First-principles data

At the transition-state theory on HSE06-D3(BJ)//r²SCAN+rVV10 level, the reaction Ru(tmm)(CO)3 → Ru(tmm)(CO)2* + CO (Ru(tmm)(CO)3 = tricarbonyl(trimethylenemethane)ruthenium) at a full inhibitor layer of butanethiol (bound by BuSH + F* → C4H9S* + HF; 4.2 per nm²) on a-HfO₂ with 6.7 F/nm² (lateral cell area 1.19 nm², under 10 Pa of gas) (remark: not checked against measurements; a higher saddle may lie on the way; a surface atom is drawn up, over an unknown barrier; an unconfirmed saddle; one patch of a glass that a learned potential made; the slab has a lower form; with estimated vibrations) shows a log10 of the net rate per site in s⁻¹ at 150 °C, ignoring competing reactions of -30.9, a log10 of the net rate per site in s⁻¹ at 250 °C, ignoring competing reactions of -25.2 and a log10 of the net rate per site in s⁻¹ at 350 °C, ignoring competing reactions of -21.3.